amorphous In-Zn oxide (In:Zn = 2:1), Zn atom (bonded to 4 O; 3.45 Å from the defect) at an O vacancy (charge +2; the missing O was bonded to 3 In; nearest metals In at 2.2 Å, In at 2.4 Å, In at 2.6 Å, In at 3.2 Å and Zn at 3.3 Å); HSE06 on r2SCAN geometries (remark: such values missed their lab check; a learned potential made the glass); quadrupole coupling C_Q of ⁶⁷Zn 27.4 MHz